HCl adsorbed on the Ir(111) surface by rev-vdW-DF2 (remark: this method missed its lab check on binding energies) => harmonic free energy of adsorption at 10 Pa (200 °C) 0.68 eV, harmonic free energy of adsorption at 10 Pa (300 °C) 0.86 eV, harmonic free energy of adsorption at 10 Pa (400 °C) 1.05 eV
polar orthorhombic (Pca21) Hf0.5Zr0.5O2 with Ca on 3.12% of the cation sites and compensating vacancies on 1.56% of the O sites, (111) film at +3% biaxial strain, one quasi-random Zr16Hf15CaO63 cell by r2SCAN (remark: not checked against measurements) => lattice constant a 5.336 Å, lattice constant b 5.123 Å, lattice constant c 5.141 Å